Calculated properties

DFT (r2SCAN) run on spinel N4Sn3 (space group Fd-3m, cubic) finished: shear modulus = 107 GPa, Young's modulus = 270 GPa, Poisson ratio = 0.26, density = 7.42 g/cm³, hydrostatic bulk modulus = 187 GPa, universal anisotropy index = 0.59; vs lab value: shear modulus = 64 GPa (γ, spinel, nanoindentation), density = 7.42 g/cm³ (γ, spinel), bulk modulus = 149 GPa (γ, spinel, equation of state)
DFT (r2SCAN) run on hexagonal Co6IrPt (space group P-6m2, hexagonal) finished: shear modulus = 90.9 GPa, Young's modulus = 242 GPa, Poisson ratio = 0.33, density = 13 g/cm³, hydrostatic bulk modulus = 240 GPa, universal anisotropy index = 0.27